First-principles data

PBE0-D3(BJ) gives the gas-phase reaction SnFCl3 → SnCl3 + F a d$_{reactant}$(Sn-F), leaving ligand of 1.894 Å, a total Wiberg-Mayer bond order to the leaving ligand of 0.61, a relaxed force constant of the breaking bond of 410 N/m, a net Bader charge on the leaving group in the reactant of -0.70 e and an unrelaxed electronic dissociation energy of 447 kJ/mol.